Simulation summary

a-InGaZnO (In:Ga:Zn = 3:1:2), O atom (bonded to 3 In and 1 Zn; 3.56 Å from the defect) at interstitial H (charge -1; as H on metal; nearest metals In at 1.8 Å, Zn at 1.8 Å, In at 2.8 Å, Zn at 2.8 Å and Zn at 3.0 Å) by r²SCAN (remark: such values missed their lab check; a learned potential made the glass; usually not the lowest form at this charge; includes a lasting rearrangement of the glass) => ¹⁷O quadrupole coupling constant (C_Q) 2.10 MHz, electric field gradient asymmetry parameter 0.75
a-InGaZnO4 obtained at a quenching rate of 3 K ps⁻¹, O atom (bonded to 2 In and 1 Ga; 3.81 Å from the defect) at an O vacancy holding two H (charge 0; as two H on metals; the missing O was bonded to 2 In, 1 Ga and 1 Zn; nearest metals Ga at 1.7 Å, Zn at 2.0 Å, In at 2.2 Å, In at 2.6 Å and Zn at 3.3 Å) by HSE06 on r2SCAN geometries (remark: such values missed their lab check; a learned potential made the glass) => ¹⁷O quadrupole coupling constant (C_Q) 5.91 MHz
a-InGaZnO (In:Ga:Zn = 1:3:2), O atom (bonded to 2 In, 1 Ga and 1 Zn; 3.15 Å from the defect) at interstitial H (charge -1; as a hydroxyl; nearest metals Zn at 2.5 Å, In at 2.7 Å, Ga at 2.8 Å, In at 2.8 Å and In at 3.0 Å) by LAK on r2SCAN geometries (remark: such values missed their lab check; a learned potential made the glass; metals trap two of the electrons, and in HSE06 such forms are almost never as stable as charge +1; includes a lasting rearrangement of the glass) => ¹⁷O quadrupole coupling constant (C_Q) 3.49 MHz
a-InGaZnO (In:Ga:Zn = 4:2:3), O atom (bonded to 1 In, 1 Ga and 1 Zn; 3.83 Å from the defect) at an O vacancy holding one H (charge -1; as H on metal; the missing O was bonded to 2 In and 2 Zn; nearest metals Zn at 1.8 Å, Zn at 1.9 Å, In at 2.1 Å, In at 2.5 Å and Zn at 3.6 Å) by LAK on r2SCAN geometries (remark: such values missed their lab check; a learned potential made the glass; it may ionize in a larger cell; metals trap two of the electrons, and in HSE06 such forms are almost never as stable as charge +1; the sign means little, as η is near 1) => ¹⁷O quadrupole coupling constant (C_Q) 4.05 MHz